{"formula": "a single S adatom on monolayer 1T-PtS2", "xc": "r²SCAN+rVV10", "remark": "the program warned about an electronic state", "nearest-neighbour distance to S at the saddle point for the most facile hop [Å]": 2.16, "h_TS of the easiest hop (zero at the clean surface's outermost atom) [Å]": 1.62, "Bader charge at the saddle point of the lowest-barrier hop [e]": -0.06, "adatom local spin magnetic moment, magnitude, by Hirshfeld analysis at the saddle of the minimum-barrier hop [Bohr magnetons]": 0.00}
{"formula": "isolated Si adatom on a 1T-ZrS2 monolayer", "xc": "r²SCAN+rVV10", "remark": "may depend on the cell and k-mesh", "nearest-neighbour distance to S at the saddle point for the most facile hop [Å]": 2.23, "h_TS of the easiest hop (zero at the clean surface's outermost atom) [Å]": 1.33, "Bader charge at the saddle point of the lowest-barrier hop [e]": 1.31, "adatom local spin magnetic moment, magnitude, by Hirshfeld analysis at the saddle of the minimum-barrier hop [Bohr magnetons]": 0.00}